Simulation summary

- triclinic K2(NO2)(NO3) (P1): r2SCAN shifted to the HSE06 gap RI at 589 nm (29° from the c axis) 1.36, refractive index at 589 nm in a direction 37° from the b axis 1.54, 589 nm refractive index along an indicatrix axis inclined at 48° to a 1.68
- trigonal SrTiIrO6 (P312): r2SCAN shifted to the HSE06 gap index of refraction at 589 nm for light polarized perpendicular to the c-axis 3.00, index of refraction along c at a wavelength of 589 nm 2.46
- C24H24N10O2Pd (P-1): r2SCAN+rVV10 shifted to the HSE06 gap refractive index at 589 nm in a direction 48° from the b axis 1.59, RI at 589 nm (54° from the c axis) 2.05, 589 nm refractive index along an indicatrix axis inclined at 33° to a 2.08
- monoclinic C6H10Cl2N4 (P21/c): r2SCAN+rVV10 shifted to the HSE06 gap refractive index along the a axis at 589 nm 1.86, refractive index n for 589 nm light polarised normal to (001) 1.93, b-axis refractive index at 589 nm 2.94
- orthorhombic KPbBr3 (Cmcm): r2SCAN shifted to the HSE06 gap + SOC refractive index along the a axis at 589 nm 2.18, b-axis refractive index at 589 nm 2.15, index of refraction along c at a wavelength of 589 nm 2.21
- monoclinic RbAu(SO4)2 (C2/m): r2SCAN shifted to the HSE06 gap RI at 589 nm (20° from the c axis) 1.63, b-axis refractive index at 589 nm 2.01, 589 nm refractive index along an indicatrix axis inclined at 48° to a 2.03
- CaW(PO4)2 (C2/m): r2SCAN+U shifted to the HSE06 gap b-axis refractive index at 589 nm 1.81, RI at 589 nm (16° from the c axis) 1.84, 589 nm refractive index along an indicatrix axis inclined at 18° to a 1.90
- U6O11 (Cm): r2SCAN+U shifted to the HSE06 gap RI at 589 nm (31° from the c axis) 1.72, b-axis refractive index at 589 nm 2.18, 589 nm refractive index along an indicatrix axis inclined at 11° to a 2.39
- rhombohedral PrBr2 (R3m): r2SCAN+rVV10 shifted to the HSE06 gap index of refraction at 589 nm for light polarized perpendicular to the c-axis 2.91, index of refraction along c at a wavelength of 589 nm 2.14
- Ba2PuHfN4 (P4mm): r2SCAN shifted to the HSE06 gap index of refraction at 589 nm for light polarized perpendicular to the c-axis 1.86, index of refraction along c at a wavelength of 589 nm 2.80
- Ga2Se2S (Cc): r2SCAN shifted to the HSE06 gap 589 nm refractive index along an indicatrix axis inclined at 3° to a 2.70, b-axis refractive index at 589 nm 2.74, RI at 589 nm (close to the ab-plane normal) 2.83
- monoclinic KAuS3 (C2/c): r2SCAN+rVV10 shifted to the HSE06 gap b-axis refractive index at 589 nm 2.27, RI at 589 nm (13° from the c axis) 2.35, 589 nm refractive index along an indicatrix axis inclined at 27° to a 2.85
- monoclinic AgMnInTe3 (Cm): r2SCAN+rVV10 shifted to the HSE06 gap b-axis refractive index at 589 nm 2.95, 589 nm refractive index along an indicatrix axis inclined at 23° to a 3.52, RI at 589 nm (48° from the c axis) 3.56
- RbKCeCl6 (P-31c): r2SCAN+rVV10 shifted to the HSE06 gap index of refraction at 589 nm for light polarized perpendicular to the c-axis 1.73, index of refraction along c at a wavelength of 589 nm 1.71
- monoclinic Mg2V3O8 (C2/m): r2SCAN+U shifted to the HSE06 gap 589 nm refractive index along an indicatrix axis inclined at 4° to a 2.08, b-axis refractive index at 589 nm 2.26, RI at 589 nm (close to the ab-plane normal) 2.53
- monoclinic CsHBrF (Pm): r2SCAN+rVV10 shifted to the HSE06 gap RI at 589 nm (38° from the c axis) 1.62, b-axis refractive index at 589 nm 1.62, 589 nm refractive index along an indicatrix axis inclined at 21° to a 1.69
- C17H18N4S (P-1): r2SCAN+rVV10 shifted to the HSE06 gap 589 nm refractive index along an indicatrix axis inclined at 23° to a 1.58, refractive index at 589 nm in a direction 23° from the b axis 2.15, RI at 589 nm (21° from the c axis) 2.26
- monoclinic K4Tl3MnO8 (C2/m): r2SCAN shifted to the HSE06 gap RI at 589 nm (22° from the c axis) 1.99, b-axis refractive index at 589 nm 2.14, 589 nm refractive index along an indicatrix axis inclined at 11° to a 2.27
- Rb2CuHCl6 (I4/mmm): r2SCAN+rVV10 shifted to the HSE06 gap index of refraction at 589 nm for light polarized perpendicular to the c-axis 3.38, index of refraction along c at a wavelength of 589 nm 2.02
- trigonal Tl2Pt3SnS6 (P-3m1): r2SCAN shifted to the HSE06 gap index of refraction at 589 nm for light polarized perpendicular to the c-axis 3.55, index of refraction along c at a wavelength of 589 nm 3.85
- monoclinic Ca(O2)2 (P2/m): r2SCAN+rVV10 shifted to the HSE06 gap b-axis refractive index at 589 nm 1.77, refractive index at 589 nm for light polarized almost perpendicular to the bc plane 1.87, RI at 589 nm (7° from the c axis) 2.07
- orthorhombic CsCuHfSe2S (Cmcm): r2SCAN+rVV10 shifted to the HSE06 gap refractive index along the a axis at 589 nm 3.06, b-axis refractive index at 589 nm 2.65, index of refraction along c at a wavelength of 589 nm 3.20
- orthorhombic RbPbBr3 (Pnma): r2SCAN shifted to the HSE06 gap + SOC refractive index along the a axis at 589 nm 2.10, b-axis refractive index at 589 nm 2.20, index of refraction along c at a wavelength of 589 nm 2.16
- In2HfTeO8 (Cmmm): r2SCAN shifted to the HSE06 gap refractive index along the a axis at 589 nm 2.03, b-axis refractive index at 589 nm 1.94, index of refraction along c at a wavelength of 589 nm 2.06